Simulation summary

r²SCAN predicts that LaCo2Zn2 (C2/m) has a quadrupole coupling size (Co) of 50.2 MHz, a highest NQR line (Co) of 10.6 MHz, a field gradient Vzz (Zn) of -7.03 ×10²¹ V/m², a field gradient's asymmetry (Zn) of 0.69, a quadrupole coupling size (Zn) of 20.7 MHz and a highest NQR line (Zn) of 5.78 MHz.